A C atom (bonded to 3 H and Si; one of 3 alike) of intact adsorbed SiMe3Cl on hydroxylated monoclinic HfO2(-111), with 2.3 terminal OH and 2.3 bridging OH per nm² (coverage 0.76 per nm²) was studied in HSE06 ΔSCF on r2SCAN+rVV10 geometries (remark: its lab check passed, but had no case like this; at best metastable, as a reacted form is lower), where its E_B(C 1s) (adsorbate-free surface E_vac = 0, calibrated to one experimental line) equals 289.57 eV.